Q: What does Meep, on r²SCAN with the gap of VASP's r²SCAN give for K4Dy3BiS8 [R-3m, #166] (gap: own, wavelength: 193, period: 100, width: 30, height: 150)?
A: The wire-grid PER at 193 nm is 42.7 dB and the transmission of the wire grid at 193 nm is 28 %.

Q: What does r²SCAN give for the (100) NaCl-type LuS surface?
A: The surface energy per unit area is 0.7 J m-2.

Q: What does r²SCAN+U give for LaBiAl2Mo2O12 [Pc, #7]?
A: The E_form is -2.6 eV/atom.

Task: estimate the HSE06 result for W2MoO9 [P2] (temperature: 300).
Answer: largest eigenvalue of the κ_l tensor at 300 K (HSE06 + BTE) 7.93 W/(m·K), mean lattice contribution to the thermal conductivity at 300 K with all elements monoisotopic (Boltzmann equation, HSE06) 4.94 W/(m·K), HSE06-BTE ratio of four-phonon to total scattering for heat-conducting modes at T = 300 K 6.0 %, mean free path above which phonons carry half of the heat at 300 K (Boltzmann transport, HSE06) 22.0 nm, lattice contribution to the a-axis thermal conductivity at 300 K (HSE06 + BTE) 3.48 W/(m·K) and lattice thermal conductivity κ_b at 300 K from HSE06 BTE calculations 7.93 W/(m·K)

Q: What does r²SCAN give for Ba4ZrO6 [R-3c, #167]?
A: The average volume per atom is 18 Å³ per atom.

Q: What does r²SCAN+rVV10 give for BaZnSnAs [I4/mmm]?
A: The calculated electronic band gap is 0.0 eV.

Task: estimate the HSE06 result for MgCN2 [R-3m, #166].
Answer: calculated lowest direct bandgap 5.90 eV

Task: estimate the DD-r²SCANH with spin-orbit coupling result for YAl3O6 [C2/c].
Answer: calculated electronic band gap 8.0 eV

Task: estimate the r²SCAN result for interstitial Zn in K2Zn3Sn2Sb6 [I-43m, #217] (remark: in a cell of 26 atoms, may include the filling of a band).
Answer: binding energy (BE) of one additional Zn atom -0.50 eV and voltage on addition of one Zn atom -0.25 V

Task: estimate the r²SCAN result for Sc3N2S [P63/mmc, #194].
Answer: E_form -2.1 eV/atom

Q: What does r²SCAN give for the (121) orthorhombic ZnSnN2 surface [Pna21, #33] (remark: may be polar)?
A: The surface energy per unit area is 1.7 J m-2.

Q: What does r²SCAN give for the (211) surface of Y2ScAlN [P4/mmm]?
A: The electron work function is 2.9 eV.

Q: What does HSE06 give for (NO)2(B2F7)(BF4) [C2, #5]?
A: The calculated electronic band gap is 5.2 eV.

Q: What does HSE06 give for CaCoN [P42/mmc]?
A: The calculated electronic band gap is 0.7 eV.

Q: What does r²SCAN give for BeS [P63mc, #186]?
A: The average volume per atom is 14 Å³ per atom.

Task: estimate the r²SCAN result for K5AlO4 [P21/c].
Answer: bulk modulus K 33 GPa